Calculated properties

harmonic transition-state theory on r2SCAN+rVV10//rev-vdW-DF2 run on reaction Ti(C2H4)CpCl2* → TiCpCl2* + C2H4* on Al-terminated Al3Ti(110) (remark: the same calculation in rev-vdW-DF2 missed its lab check on barriers; may include the slab's own magnetism) finished: log10(k_rev/s⁻¹) at 300 °C, per site at unit coverages = 3.6
PBEsol run on MoSi₂ (space group I4/mmm, no. 139), random vacancies on the Si sublattice, 12.2 per 100 lattice sites, or 18% of the Si sites (remark: the lattice partly rebuilt itself on relaxing; a cell changed shape, which a film might not allow; not fully relaxed) finished: ρ = 6.22 g/cm3, volumetric strain with respect to the ideal crystal with an equal number of sites (error bar of at least 0.5 percentage points) = -4.8 %
optB88-vdW//rev-vdW-DF2 run on c-C(CH₂CH₃)CH₂CH₂CH₂CH/Ir(211) (remark: the same calculation in rev-vdW-DF2 missed its lab check) finished: adsorbate binding energy (negative = attractive) = -2.32 eV, formation energy (reference species: CH₄(g), H₂(g)) = 3.56 eV
r2SCAN run on V_W on the bcc W(310) surface, ideal cut (remark: not checked against measurements) finished: harmonic TST attempt frequency for the [001] hop = 30 THz, ν_imag at the saddle point (magnitude), along [001] = 1.6 THz
RPBE ΔSCF on r2SCAN+rVV10 geometries run on Mo(110) slab with a p(2×1) array of O adatoms in threefold-coordinated hollows (½ monolayer), C atom (bonded to H, 2 C and Ru; one of 5 alike) of intact adsorbed RuCpEt(CO)2, coverage 0.89 per nm² (remark: its lab check passed, but had no case like this) finished: C 1s core-level binding energy (CLBE, Fermi-level reference, aligned to one measured peak) = 284.57 eV
B3LYP-D4/C-PCM with no outer waters run on [Ru(C₂H₈N₂)(H₂O)₄]3+ in water, octahedral, doublet, ligand bound by 2 amine N; ligand, in any protonation state: ethylenediamine finished: harmonic frequency of the highest-energy normal mode = 3791 cm⁻¹
r2SCAN run on amorphous InGaZnO4, O atom (bonded to 2 In, 1 Ga and 1 Zn; 3.96 Å from the defect) at interstitial H (charge +1; as a hydroxyl; nearest metals Ga at 2.4 Å, In at 2.5 Å, In at 2.7 Å, In at 2.9 Å and In at 3.0 Å) (remark: such values missed their lab check; a learned potential made the glass) finished: ¹⁷O quadrupolar coupling constant C_Q = 1.82 MHz, asymmetry ηQ of the quadrupole coupling tensor = 0.69
PBEsol run on SrTiO₃ (perovskite, 8 f.u.) with Ga-for-Ti substitution (×1) and interstitial H (×1), lowest arrangement found, stress-free, space group P1, pseudocubic axes a ≤ b ≤ c (remark: not checked against measurements) finished: lattice parameter along the a axis = 3.871 Å, unit cell parameter b = 3.912 Å, c lattice parameter = 3.918 Å, cell volume divided by the number of formula units = 59.33 Å³, average bond angle at anions shared by neighboring octahedra = 169.9 degrees, largest deviation of α, β or γ from 90° = 0.1 degrees